According to PBEsol, CdMg5S6 in P3m1, #156 has a Hill shear modulus of 18.02 GPa, an isotropic Young's modulus in the Voigt–Reuss–Hill (VRH) scheme of 49.05 GPa, a c11 of 89.44 GPa, a c12 of 46.69 GPa and a c13 of 40.54 GPa.